According to r²SCAN, Tl at the Σ7 (321)[-111] symmetric tilt grain boundary in fcc Au (substituting for Au 2.0 Å from the boundary plane, one solute atom per 0.95 nm²) (remark: this method missed its lab check) has an E_seg vs. substitutional solute in bulk Au (E_seg < 0: segregation favored) of -0.36 eV.